DFT results

- clean tungsten (110) versus OH-terminated amorphous SiO<sub>2</sub> (4.1 OH/nm²), initial uptake of MoOCl4 after the inhibitor acetylacetone (enol) (100 Pa; a layer with a one-molecule gap in each cell wherever it stays), gas-phase precursor at a pressure of 10 Pa: transition-state theory on optB88-vdW//r2SCAN+rVV10 (no better than guessing on published processes) (remark: r2SCAN+rVV10 missed its lab check on sticking probabilities; first steps on ideal surfaces, not a film's selectivity; one patch of a glass that a learned potential made; the slab has a lower form; this approach missed its lab check on selectivity; uptake on W(110) may be too high) log10[uptake rate on W(110) / uptake rate on SiO<sub>2</sub>] at 250 °C 1.1, log10[uptake rate on W(110) / uptake rate on SiO<sub>2</sub>] at 400 °C 1.9, log10[uptake rate on W(110) / uptake rate on SiO<sub>2</sub>] at 550 °C 2.4